First-principles data

Crystal & Case & Theory & d(C_ads–Ru_surf), shortest [Å] & d(O_ads–Ru_surf), shortest [Å] & Longest C-H bond length in the adsorbate [Å] & C-O bond length of the adsorbed species [Å] \\
\hline
HCHO* on Ru(0001) at an EtCp precoverage of 1.9 nm⁻² & A = 1.59 nm² & rev-vdW-DF2 & 2.14 & 2.15 & 1.11 & 1.42 \\